Computed values

Compound & Space group & Case & Theory & Remark & Result \\
\hline
N on O's site with added F near the interface of amorphous Al2O3 on amorphous InGaZnO4 & - & 0.2 Å into the amorphous InGaZnO4 from interface 1 & HSE06 & one site in one model; a metastable level; the glass itself may hold the carrier; includes a wider rearrangement of the stack; this method missed its lab check & E$_{t}$ − E$_{v}$ (+2/+1), a-InGaZnO$_{4}$ 2.39 eV \\
gaseous POI2⁺ & - & singlet, cation of: diiodooxophosphorus & ωB97X-D3(BJ) & - & zero-point energy E$_{ZP}$ 0.176 eV \\
vacancy of Pb paired with a vacancy of O at the 180° domain wall on (100) in tetragonal PbTiO3 & - & with a and b clamped to SrTiO3, charge 0, defect at (0, 0, 0) and (-0.5, 0, -0.5) of the non-polar parent's cell, one defect per 65 Å² of wall & HSE06 on r²SCAN+rVV10 geometries & not checked against measurements & defect binding energy at the domain wall, where positive values favour binding 0.316 eV; abs(ΔE) between the two domains 0.500 eV \\
3C-silicon carbide & F-43m & B$_\text{C}$, 3C polytype, charge 0, spin 1/2, about C1 symmetry, nucleus: C with 4 Si at 1.89 to 1.91 Å, 3.04 Å from the atom with the most spin & DD-PBE0 on HSE06 geometries & - & carbon-13 contact hyperfine coupling 12.1 MHz; b(¹³C) (where A∥ = a + 2b) 6.86 MHz; spin density integrated over the atom's Voronoi cell 0.063 electrons \\
SiGe (F-43m) with In on 3.7% of the Si sites (8.7×10²⁰ cm⁻³) & - & ordered alloy, periodic array of neutral dopants, at the undoped r2SCAN lattice, no spin-orbit coupling & LAK on r²SCAN geometries & not checked against measurements & energy shift upon doping of the lowest component of the split valence band maximum -0.529 eV; spectral weight of the lowest sublevel of the split valence band edge 22 %; doping-induced shift of the second-lowest VBM-derived level 0.280 eV; spectral weight in the next-to-lowest level arising from valence band edge splitting 76 % \\
gas-phase ion-pair formation e⁻ + SnMe3(vinyl) → SnMe2(vinyl)⁺ + CH3⁻ + e⁻ & - & - & CCSD(T)//ωB97X-D3(BJ) & not checked against measurements & thermodynamic energy threshold E$_{thr}$ at 0 K 9.25 eV \\
ordered In$_{0.125}$Al$_{0.875}$N & Cm & Cd$_\text{In}$, alloy with an ordered atomic arrangement & DD-RSH-CAM & - & nearest-neighbor Cd-N distance (charge state -1) 2.15 Å; cadmium displacement from the lattice site in the -1 charge state 0.03 Å \\
gaseous B(CH2SiMe3)Cl2 & - & name: dichloro(trimethylsilylmethyl)borane & PBE0-D3(BJ)//ωB97X-D3(BJ) & - & first vertical ionization energy 10.08 eV; adiabatic ionisation potential (AIP) 9.37 eV \\
the 180° domain wall on (010) in polar orthorhombic (Pca21) ZrO2 & - & with the tetragonal pattern reversed and the polar layers in register, which is locally Pbca, strained across the polar axis by -1.5% along a and 0% along b & r2SCAN & not checked against measurements & domain wall energy per unit area -24.7 mJ/m²; DW motion barrier for a uniform one-step displacement of the whole wall, O confined to its cation tetrahedron 394.7 mJ/m²; polarization change across the domain wall, O staying in its cation tetrahedron 108.4 μC cm⁻² \\
polar orthorhombic (Pca21) Hf$_{0.5}$Zr$_{0.5}$O$_{2}$ with Ce on 6.25% of the cation sites & - & (001) epitaxial film, biaxial strain of -3%, alloy modelled by one Hf$_{15}$Zr$_{15}$Ce$_{2}$O$_{64}$ SQS, spatially uniform switching via a tetragonal structure & LDA & the same calculation in r2SCAN+rVV10 missed its lab check; real films switch at far lower fields & E$_{c}$ (intrinsic, max. path slope, forward) 11.1 MV/cm; intrinsic switching field from the maximum slope of the energy path, backward 10.6 MV/cm \\
25 cation% Mg-doped layered hexagonal ZnO (buckling suppressed, dopants filling complete columns parallel to c) & - & Zn$_{36}$Mg$_{12}$O$_{48}$ supercell, zero stress & r²SCAN+rVV10 & - & Q$_{Bader}$(Zn), mean 1.30 e; Q$_{Bader}$(Mg), mean 1.74 e; Q$_{Bader}$(O), mean -1.42 e \\
polar orthorhombic (Pca21) ZrO2 with Y on 6.25% of the cation sites and compensating vacancies on 1.56% of the O sites, with the dopants filling adjacent cation planes in turn, normal to the polar phase's b axis & - & stress-free, Zr30Y2O63 cell, single domain, axis 1 the long one and 3 along the polarization as counted from fluorite & HSE06 & not checked against measurements & piezo coefficient d33 -1.7 pm/V; piezo coefficient d31 -3.7 pm/V; piezo coefficient d32 -2.9 pm/V; piezo coefficient d15 -4.2 pm/V; piezo coefficient d24 7.5 pm/V; effective piezoelectric coefficient d33,f of a clamped film along c -3.60 pm/V \\
monoclinic HfO2 & P21/c & Co on Hf's site, charge -2, spin 3/2, about C1 symmetry, nucleus: O with 2 Hf at 1.98 to 2.00 Å and 1 Co at 2.16 Å, 2.16 Å from the atom with the most spin & DD-PBE0 on HSE06 geometries & - & isotropic ¹⁷O HFCC -10.2 MHz; ¹⁷O dipolar hyperfine coupling T (A∥ = a$_{iso}$ + 2T) -2.73 MHz; C$_{Q}$(¹⁷O) -0.45 MHz; spin density integrated over the atom's Voronoi cell 0.041 electrons \\
aluminum nitride & - & Mo$_\text{Al}$, energetically preferred configuration in each charge state & HSE06 & the spin is unsure; not checked against measurements & acceptor ionization energy (-1/0) 4.34 eV; shift per unit pressure of the (0/-1) defect level measured from the valence band edge, E$_{T}$ − E$_{V}$ 24 meV/GPa; pressure coefficient of the energy separation from the (0/-1) level up to the CBM 19 meV/GPa \\
low quartz (silica) & - & P$_\text{O}$, total spin moment of 2 μB in the +1 charge state and 1 μB in the 0 charge state & HISS & the spin is unsure; such values missed their lab check & emission FWHM at 0 K for electron capture in charge state +1 0.64 eV; emission FWHM at 0 K for hole capture in charge state 0 0.62 eV \\
Co–La pair (neutral atoms, isolated) & - & pair energy minus the sum of the isolated-atom energies, lowest state found & scalar-relativistic MP2 & not checked against measurements & interatomic potential at 0.45 Å 3045.7 eV; interatomic potential at 0.5 Å 2167.4 eV; interatomic potential at 0.6 Å 1177.2 eV; interatomic potential at 0.7 Å 682.6 eV; interatomic potential at 0.8 Å 399.2 eV; interatomic potential at 0.9 Å 230.7 eV \\
RuAl6 & Cmcm & - & rev-vdW-DF2 & has imaginary modes & closest Al–Al separation 2.582 Å; d$_{min}$(Al-Ru) 2.515 Å \\
dissociative electron capture by gaseous WOBr$_{4}$ to give WOBr$_{3}$ + Br⁻ & - & - & B2GP-PLYP-D3(BJ)//ωB97X-D3(BJ) & not checked against measurements & thermodynamic energy threshold E$_{thr}$ at 0 K -0.91 eV \\
the reaction Si3H8* → SiH3SiH2* + SiH3* on Si-terminated PtSi(011) (axes b < a < c) & - & - & rev-vdW-DF2 & this method missed its lab check & activation energy from the adsorbed reactant 0.59 eV; E$_{a}$,app (from the gas-phase reactant) 0.11 eV \\
the reaction NiI* → Ni* + I* on Ni/Si-terminated NiSi(111) & - & - & harmonic transition-state theory on RPBE//rev-vdW-DF2 & - & lg(k$_{fwd}$/s⁻¹) at 200 °C 7.4; lg(k$_{fwd}$/s⁻¹) at 300 °C 8.2; lg(k$_{fwd}$/s⁻¹) at 400 °C 8.8; log₁₀(k_−1/s⁻¹), reverse step, per site with θ = 1 for each reacting adsorbate, T = 300 °C 9.0 \\
gaseous SiClI & - & name: chloroiodosilylene & ωB97M-V without VV10//ωB97X-D3(BJ) & not checked against measurements & rotationally averaged electronic polarisability in the static limit 12.0 Å³ \\
ordered Hf$_{0.5}$Zr$_{0.5}$O$_{2}$ & P2$_{1}$ & La$_\text{Hf}$, alloy with an ordered atomic arrangement & DD-RSH-CAM & less sure for a partly filled d or f shell; this method missed its lab check & (-1/+1) charge transition level above the VBM 1.63 eV; (-1/+1) charge transition level below the CBM 5.11 eV \\
amorphous InGaZnO4 of low density (4.75 g/cm³) & - & O atom (bonded to 2 In, 1 Ga and 1 Zn at 1.88 to 2.45 Å), defect-free, quenched sample 6 & r2SCAN & such values missed their lab check; a learned potential made the glass & ¹⁷O quadrupolar coupling constant C_Q -4.33 MHz; asymmetry η$_{Q}$ of the quadrupole coupling tensor 0.85 \\
wurtzite AlN co-doped with Mg (16.7% of cation sites) and Ti (16.7% of cation sites) & - & (0001)-oriented film at +1% biaxial strain, single Al$_{32}$Mg$_{8}$Ti$_{8}$N$_{48}$ special quasirandom structure & PBEsol & not checked against measurements & clamped static relative permittivity perpendicular to the c axis 10.13; ε$_{33}$^S (static) 13.21 \\